Calculated properties

With transition-state theory on ωB97M-V//r2SCAN+rVV10, we obtain for the reaction [C2H3O2]* + HfCpCl3 → Cl* + [C2H3O2]Hf(C5H5)Cl2* (HfCpCl3 = trichloro(cyclopentadienyl)hafnium) at a full inhibitor layer of acetic acid (bound by AcOH + OH* → C2H3O2* + H2O; 6.7 per nm²), less one molecule per cell, on amorphous HfO2 with 6.7×10¹⁴ OH/cm² (supercell area 1.19 nm², p_gas = 10 Pa) (remark: not checked against measurements; an unconfirmed saddle; one patch of a glass that a learned potential made; other bonds change too; with estimated vibrations) a log10 of the forward rate constant from the adsorbed state (s⁻¹) at 250 °C of 1.3.
Calculations on the reaction Ru(tmm)(CO)3 → C7H5O3Ru* + H* (by C-H scission; Ru(tmm)(CO)3 = tricarbonyl(trimethylenemethane)ruthenium) at a full inhibitor layer of butyltrihydroxysilane (bound by Si(nBu)(OH)3 → SiC4H11O3* + ½ H2; 5.1 per nm²) on bare (0001) face of ruthenium (cell footprint 1.57 nm²) with r2SCAN+rVV10 (remark: not checked against measurements; from a constrained structure, not a true saddle; the inhibitors move aside, over an unknown barrier) yield a saddle-point energy relative to the isolated reactants of 3.39 eV, an energy barrier with respect to the adsorbed state of 3.81 eV and a transition-state destabilization by the inhibitor (positive if raised), inhibited minus uninhibited surface at their respective best sites of 7.03 eV.
With optB88-vdW//r2SCAN+rVV10, we obtain for the reaction [C5HF6O2]* + Mo(CO)6 → [C5HF6O2]Mo(CO)5* + CO at a full inhibitor layer of hexafluoroacetylacetone (enol) (bound by Hhfac → C5HO2F6* + ½ H2; 2.8 per nm²) on pristine (100) surface of TiN (cell footprint 1.78 nm²) (remark: not checked against measurements; from a constrained structure, not a true saddle) a saddle-point energy relative to the isolated reactants of 4.51 eV.
With optB88-vdW//r2SCAN+rVV10, we obtain for H2O adsorbed on a full inhibitor layer of (dimethylamino)dimethyl(octyl)silane (bound by SiMe2(nOct)(NMe2) → SiC11H26N* + CH3*; 1.3 per nm²) on bare (110) face of tungsten (cell footprint 1.48 nm²) (remark: r2SCAN+rVV10 missed its lab check on layers' densities and losses) an E_ads of the molecule (negative = bound) of -0.21 eV.